Simulation summary

chlorinated alpha-Al2O3 (0001) with 5.1 terminal Cl per nm² plus 5.1 bridging OH per nm², surface Cl atom (bonded to Al, and to Zr of the adsorbate; 0.1 Å below the adsorbate-free surface's top heavy atom) beside the adsorbed product of the step O-H* + Zr(NMe2)4 → O-Zr(NMe2)3* + HNMe2, coverage = 0.73/nm2 by HSE06 ΔSCF on r²SCAN+rVV10 geometries (remark: its lab check passed, but had no case like this; the product may have lower forms) → binding energy Eb of the chlorine 2p3/2 level with respect to the vacuum level of the surface without adsorbates (calibrated to one measured line) 206.87 eV
bare β-Si3N4(0001), Cl atom (in Cl4Si2; bonded to Si) of reacted Si2Cl6 (split into Cl4Si2 (on N and Si) and 2 × Cl (on Si)), coverage 0.67 per nm² by PBEsol ΔSCF on r²SCAN+rVV10 geometries (remark: its lab check passed, but had no case like this; the surface is metastable, as it has a lower form; other products may be lower) → binding energy Eb of the chlorine 2p3/2 level with respect to the vacuum level of the surface without adsorbates (calibrated to one measured line) 205.62 eV